r2SCAN predicts that triclinic In2Nb13 [P-1] has an elastic tensor component C11 of 223 GPa, an elastic tensor component C12 of 125 GPa, an elastic tensor component C13 of 133 GPa, an elastic tensor component C22 of 212 GPa, an elastic tensor component C23 of 140 GPa and an elastic tensor component C33 of 214 GPa.

r2SCAN predicts that AgZnF3 [Pm-3m] has an elastic tensor component C11 of 159 GPa, an elastic tensor component C12 of 68.2 GPa and an elastic tensor component C44 of 23.5 GPa.

r2SCAN predicts that hexagonal GeNi2Sc [P63/mmc] has an elastic tensor component C11 of 278 GPa, an elastic tensor component C12 of 118 GPa, an elastic tensor component C13 of 81.1 GPa, an elastic tensor component C33 of 207 GPa and an elastic tensor component C44 of 64.7 GPa.

r2SCAN predicts that tetragonal Ga4Ir3La2Mg [P-4m2] (remark: elastically unstable) has an elastic tensor component C11 of 111 GPa, an elastic tensor component C12 of 125 GPa, an elastic tensor component C13 of 107 GPa, an elastic tensor component C33 of 152 GPa, an elastic tensor component C44 of 42.8 GPa and an elastic tensor component C66 of 17.2 GPa.

r²SCAN+rVV10 predicts that orthorhombic As2Cd [Pna21] has an elastic tensor component C44 of 31.1 GPa, an elastic tensor component C55 of 22.5 GPa and an elastic tensor component C66 of 22.4 GPa.

r2SCAN gives trigonal CaO6Ru2 [P-31m] an elastic tensor component C11 of 241 GPa, an elastic tensor component C12 of 123 GPa, an elastic tensor component C13 of 71.2 GPa, an elastic tensor component C33 of 106 GPa, an elastic tensor component C44 of 46.2 GPa and an elastic tensor component C15 of 10.5 GPa.

r2SCAN gives monoclinic AuCa2Cu2 [C2/m] an elastic tensor component C46 of 2.9 GPa.

r2SCAN predicts that Ca2FeIr4Ge3 [P-4m2] has an elastic tensor component C11 of 224 GPa, an elastic tensor component C12 of 96.5 GPa, an elastic tensor component C13 of 123 GPa, an elastic tensor component C33 of 218 GPa, an elastic tensor component C44 of 50.3 GPa and an elastic tensor component C66 of 69.3 GPa.

r²SCAN+rVV10 predicts that monoclinic Ag2SSnTe3Zn [Cm] has an elastic tensor component C44 of 18.1 GPa, an elastic tensor component C55 of 22.0 GPa, an elastic tensor component C66 of 7.9 GPa, an elastic tensor component C15 of 0.0 GPa, an elastic tensor component C25 of -0.1 GPa and an elastic tensor component C35 of 0.1 GPa.

r2SCAN gives monoclinic BCa2Ir2Si2 [C2/m] an elastic tensor component C46 of -5.2 GPa.

r²SCAN+U predicts that Ag2CoAlF7 [P-1] has an elastic tensor component C24 of 0.5 GPa, an elastic tensor component C25 of 3.3 GPa, an elastic tensor component C26 of -7.1 GPa, an elastic tensor component C34 of -7.0 GPa, an elastic tensor component C35 of 6.6 GPa and an elastic tensor component C36 of -6.7 GPa.

r2SCAN predicts that monoclinic Ag3Au2Mg2 [C2/m] has an elastic tensor component C46 of 7.0 GPa.

r2SCAN predicts that Cs2RbBiF6 [Fm-3m] has an elastic tensor component C11 of 66.9 GPa, an elastic tensor component C12 of 9.6 GPa and an elastic tensor component C44 of 0.9 GPa.

r²SCAN+rVV10 predicts that triclinic C10H15N3OS [P-1] has an elastic tensor component C44 of 10.6 GPa, an elastic tensor component C55 of 7.6 GPa, an elastic tensor component C66 of 10.1 GPa, an elastic tensor component C14 of 1.9 GPa, an elastic tensor component C15 of 6.1 GPa and an elastic tensor component C16 of 0.6 GPa.

r²SCAN+U gives orthorhombic MnO6Pt3 [Cmmm] an elastic tensor component C11 of 360 GPa, an elastic tensor component C12 of 170 GPa, an elastic tensor component C13 of 132 GPa, an elastic tensor component C22 of 356 GPa, an elastic tensor component C23 of 152 GPa and an elastic tensor component C33 of 333 GPa.

r²SCAN+U predicts that triclinic CuMn2O12P3 [P-1] has an elastic tensor component C24 of 19.5 GPa, an elastic tensor component C25 of -12.5 GPa, an elastic tensor component C26 of 13.7 GPa, an elastic tensor component C34 of 14.6 GPa, an elastic tensor component C35 of 6.0 GPa and an elastic tensor component C36 of 1.4 GPa.